wurtzite AlN (P6₃mc), Mg–Be complex (Mg_Al–Be_Al), charge 0, spin 1, about C1 symmetry, nucleus: Al with 4 N at 1.87 to 1.90 Å, 1.89 Å from the atom with the most spin / DD-PBE0 on HSE06 geometries (remark: the isotropic part lacks core polarization) / isotropic ²⁷Al hyperfine coupling a: -13.7 MHz / axial ²⁷Al hyperfine coupling b (A∥ = a + 2b): 0.55 MHz
indium nitride (InN) (P6₃mc), wurtzite, (0001)[11̄00] shear, all other stress components relaxed / RPBE / true shear stress (at 21% shear strain): 8.09 GPa / true shear stress (at 24.5% shear strain): 8.88 GPa / true shear stress (at 28% shear strain): 9.50 GPa / true shear stress (at 31.5% shear strain): 9.93 GPa / true shear stress (at 35% shear strain): 10.1 GPa / true shear stress (at 36.8% shear strain): 10.1 GPa
gaseous RuMeCl2, name: dichloro(methyl)ruthenium / binary-encounter-Bethe (BEB) theory on G0W0 levels//ωB97X-D3(BJ) (remark: not checked against measurements) / total electron-impact ionization cross section at 10 eV: 0.0227 Å² / total electron-impact ionization cross section at 12 eV: 0.505 Å² / total electron-impact ionization cross section at 15 eV: 2.68 Å² / total electron-impact ionization cross section at 20 eV: 6.53 Å² / total electron-impact ionization cross section at 30 eV: 11.5 Å² / total electron-impact ionization cross section at 50 eV: 15.2 Å²
amorphous-phase In₂O₃, In atom (with a share of the trapped electrons; neighbours O at 2.16, 2.17, 2.18 and 2.26 Å; nearest metal In at 2.92 Å; 2.58 Å from the defect) at interstitial H (charge -1; as a hydroxyl; nearest metals In at 2.6 Å, In at 2.7 Å, In at 2.7 Å, In at 2.7 Å and In at 2.9 Å) / HSE06 on r2SCAN geometries (remark: such values missed their lab check, which had only other elements; a learned potential made the glass; it may ionize in a larger cell; metals trap two of the electrons, and in HSE06 such forms are almost never as stable as charge +1; the sign means little, as η is near 1) / quadrupole coupling C_Q of ¹¹⁵In: 181 MHz / field-gradient asymmetry η: 0.97
fourth transition state in the aqueous cleavage of the Si-O bond of Si(NH2)(OH)2-OSiH3 (a cluster model of silicon oxynitride) by HO2⁻ (keeping its O-O bond), 3 further explicit waters, etchant at 1 mol/L, associative path; at this point: Si-O breaks / ωB97M-V/SMD//B3LYP-D4 / Si-O Wiberg bond order (bond to the leaving group): 0.14 / intrinsic atomic orbital charge on the central Si: 1.81 e / intrinsic atomic orbital charge on the leaving O: -1.03 e
normal Ga–O bond near the interface of SiO₂ with the polar faces of GaN, 0.0 Å into the GaN from interface 1, the Ga face, (0001), of GaN against SiO2, total charge 0, reaction: Ga-O + H2 → Ga-H + H-O / HISS (remark: one path at one site in one model; an end point may not be fully relaxed; not checked against measurements) / energy of the initial state relative to the neutral site alone and H2 in the gas: 0.02 eV / energy of the transition state relative to the neutral site alone and H2 in the gas: 0.09 eV / energy of the final state relative to the neutral site alone and H2 in the gas: -0.98 eV
zinc-blende GaP (F4̄3m), As-for-Ga substitution (As_Ga), spin magnetic moments of 1 and 0 μB in charge states +1 and 0, respectively / DD-r2SCAN (remark: such barriers missed their lab check, and real ones can be far lower) / classical capture barrier from the configuration-coordinate curves (electron capture at charge +1): 1.53 eV / Marcus capture barrier (electron capture at charge +1): 1.40 eV / classical capture barrier from the configuration-coordinate curves (hole capture at charge 0): 2.07 eV / Marcus capture barrier (hole capture at charge 0): 1.43 eV
amorphous InGaO_x (In/Ga = 2/1), O atom (bonded to 1 In and 2 Ga; 2.34 Å from the defect) at interstitial H (charge +1; as a hydroxyl; nearest metals In at 2.5 Å, In at 2.7 Å, Ga at 2.7 Å, In at 2.7 Å and In at 2.9 Å) / r2SCAN meta-GGA (remark: not checked against measurements; a learned potential made the glass; without the cell's charged background, about 0.2 eV higher per unit of positive charge; with the core hole its sign may differ) / initial-state O 1s binding-energy shift (relative to its element's mean in the defect-free film): 0.10 eV / initial-state O 1s binding-energy shift (relative to the same atom without the defect): 0.14 eV